Q: What does r2SCAN meta-GGA give for SrAu6Al (P4/mmm)?
A: The distance between the nearest gold and aluminum atoms is 2.59 angstrom, the NN Au–Au separation is 2.67 angstrom and the distance between the nearest strontium and gold atoms is 3.23 angstrom.